First-principles data

[HISS] O_i near the a-Al2O3/a-InGaZn4O7 interface, 1.4 Å into the amorphous Al2O3 from interface 2, bonded to 2 Al + 1 In at charge +1, bonded to 2 Al + 1 In at charge -2 (remark: one site in one model; shallow levels aren't counted; the defect moves or rebonds away from this site; its depth differs with its charge): energetically favored charge state with the Fermi level at the top of the valence band of amorphous InGaZn4O7 = 1 e, most stable charge state when EF lies at the CBM of a-InGaZn4O7 = -2 e
[r2SCAN molecular dynamics] initially bare Cu(111), then modified (added F: 1.5 per nm²), recoil ejection of CuF from the surface, kick along the outward normal to the group CuF as a whole with ligands that it shared with its neighbours, which has 9 Cu-Cu and 2 F-Cu bonds to the surface and whose Cu lies 1.40 Å below the highest atom, 0.66 nm² cell at 0 K, one trajectory after a recoil of 5.423 eV (remark: may be off, as the trajectory didn't conserve energy well): E_kin,⊥(CuF) at t = 144.79 fs = 1.11 eV
[r²SCAN] MgO, F(O)-B(Mg) complex, charge +1, Cs symmetry, local vibrational mode: the 3rd highest of 3 (remark: its lab check passed, but had no case like this): vibrational frequency in the harmonic approximation = 764 cm-1, harmonic vibrational frequency with the defect's ¹¹B replaced by ¹⁰B = 785 cm-1
[transition-state theory on ωB97M-V//r2SCAN+rVV10] amorphous Ta2O5 with 4.7 OH per nm², reaction O-H* + Ru(dmpd)2 → O-Ru(dmpd)* + Hdmpd (Ru(dmpd)2 = bis(2,4-dimethylpentadienyl)ruthenium), 1.27 nm² cell, gas at 10 Pa (remark: r2SCAN+rVV10 missed its lab check on sticking probabilities; a higher saddle may lie on the way; an upper limit; one patch of a glass that a learned potential made; the slab has a lower form): Arrhenius activation energy for reaction from the adsorbed state (250 °C) = 0.60 eV, lg(k/s⁻¹) for the reaction starting from the adsorbed state, 250 °C = 6.7, log10 of the reactive sticking probability at 250 °C = 0.0